First-principles data

compound & space group & method & result & experiment \\
\hline
CuZn5S5I & Pmc2_1 & r2SCAN+rVV10 & ρ_calc 4.55 g/cm³; E_coh 3.24 eV per atom & - \\
Tl2Si2O7 & P2_1/c & DFT (r2SCAN) & ρ_calc 6.84 g/cm³; E_coh 5.02 eV per atom & - \\
Ti2Si3As & Cmcm & DFT (r2SCAN) & ρ_calc 4.71 g/cm³; E_coh 4.98 eV per atom; density of states at the Fermi level 0.252 per eV per atom & - \\
CsLaIr4Ge4 & P4/nmm & DFT (r2SCAN) & ρ_calc 10.03 g/cm³; E_coh 5.46 eV per atom; density of states at the Fermi level 0.389 per eV per atom & - \\
CsNO3 & Pmmn & r2SCAN+rVV10 & ρ_calc 3.87 g/cm³; energy relative to competing phases -148 meV per atom; E_coh 3.96 eV per atom & CsNO3 (α): density = 3.685 g/cm³ (293 K) \\
Ba3CaTi4O12 & Im-3m & DFT (r2SCAN) & ρ_calc 5.59 g/cm³; energy relative to competing phases 32 meV per atom; E_coh 6.44 eV per atom & - \\
CoNb2S6 & P-3m1 & r2SCAN+rVV10 & ρ_calc 4.50 g/cm³; energy relative to competing phases 73 meV per atom; E_coh 5.03 eV per atom; density of states at the Fermi level 0.62 per eV per atom & - \\
CaYSi2Te6 & P312 & r2SCAN+rVV10 & ρ_calc 4.84 g/cm³; energy relative to competing phases 88 meV per atom; E_coh 3.90 eV per atom; density of states at the Fermi level 0.72 per eV per atom & - \\
BiOCl & R-3m & r2SCAN+rVV10 & ρ_calc 6.80 g/cm³; energy relative to competing phases 168 meV per atom; E_coh 3.57 eV per atom & BiOCl (bismoclite, P4/nmm): density = 7.72 g/cm³ \\
In3GaO6 & Ia-3 & DFT (r2SCAN) & ρ_calc 6.91 g/cm³; energy relative to competing phases 39 meV per atom; E_coh 4.58 eV per atom & - \\
Zr4V4Ge3Si & Cmcm & DFT (r2SCAN) & ρ_calc 6.65 g/cm³; energy relative to competing phases 3 meV per atom; E_coh 5.58 eV per atom; density of states at the Fermi level 0.36 per eV per atom & - \\
graphite (C) & P6_3/mmc & r2SCAN+D4 & ρ_calc 2.27 g/cm³; energy relative to competing phases 0 meV per atom; density of states at the Fermi level 0.00 per eV per atom & density = 3.52 g/cm³ (hexagonal diamond (lonsdaleite, 2H), theoretical density from lattice constants) \\
Nb & Im-3m & DFT (r2SCAN) & ρ_calc 8.57 g/cm³; E_coh 6.43 eV per atom; density of states at the Fermi level 1.418 per eV per atom & density = 8.57 g/cm³ (cubic, 298 K), cohesive energy = 720.7 kJ/mol \\
InGa5Se4S2 & Cm & r2SCAN+rVV10 & ρ_calc 4.76 g/cm³; energy relative to competing phases 30 meV per atom; E_coh 3.57 eV per atom & - \\
ScAl4N5 & R3m & DFT (r2SCAN) & ρ_calc 3.42 g/cm³; energy relative to competing phases 103 meV per atom; E_coh 5.87 eV per atom & - \\
LuAl23B48 & R-3m & DFT (r2SCAN) & ρ_calc 3.53 g/cm³; energy relative to competing phases 35 meV per atom; E_coh 5.40 eV per atom; density of states at the Fermi level 0.11 per eV per atom & - \\